DFT results

cubic TiCu2Ga [Fm-3m, no. 225] by PET-MAD-S 1.6 (machine-learned potential) → mean atomic volume 13.3 Å^3/atom
cubic ScCu4Cd [F-43m, no. 216], -1.2% (110) biaxial strain by optPBE-vdW → mean atomic volume 14.7 Å^3/atom
cubic Hf3SiC [Pm-3m, no. 221] by r2SCAN → mean atomic volume 17.2 Å^3/atom
CaYCuAl [F-43m] by r2SCAN → ΔHf -0.20 eV per atom
Ti4Fe [I4/m], at 12 GPa by r2SCAN → mean atomic volume 14.2 Å^3/atom
CsRbIBr [Imm2] by PBEsol → electron effective mass 0.35 mₑ
tetragonal GaAl2P2As [I-4m2, no. 119] by PBEsol (remark: without LO-TO splitting) → highest Γ-point phonon frequency 438 cm⁻¹
tetragonal zirconium(IV) silicate [I-4m2, no. 119] by HSE06 → computed VBM–CBM gap 4.93 eV; vs expt.: ZrSiO4 (phase not stated): band gap 6.5 eV